Computed values

We ran harmonic transition-state theory on rev-vdW-DF2 on the reaction Mo((CH3)3CN)2(N(CH3)2)* → Mo((CH3)3CN)2* + N(CH3)2* on Mo(110) (remark: this method missed its lab check on barriers; a ligand is bound by another atom than usual) and found that its log₁₀(k_−1/s⁻¹), reverse step, per site with θ = 1 for each reacting adsorbate, T = 300 °C is 1.6.

We ran harmonic transition-state theory on rev-vdW-DF2 on cleavage of chlorine from surface-bound SiClI₂, with SiI₂ and Cl both staying adsorbed, on tetragonal MoSi₂(112) terminated by silicon (remark: this method missed its lab check on barriers; a pose with a barely broken bond is lower; the saddle is mainly another motion than the bond's breaking) and found that its log₁₀(k_−1/s⁻¹), reverse step, per site with θ = 1 for each reacting adsorbate, T = 300 °C is 6.8.

We ran harmonic transition-state theory on RPBE//rev-vdW-DF2 on the reaction Al(CH3)2F* → Al(CH3)F* + CH3* on Ru(0001) (remark: no saddle, as the path falls straight to the products; a reactant or product has no intact minimum) and found that its log₁₀(k_−1/s⁻¹), reverse step, per site with θ = 1 for each reacting adsorbate, T = 300 °C is 10.0.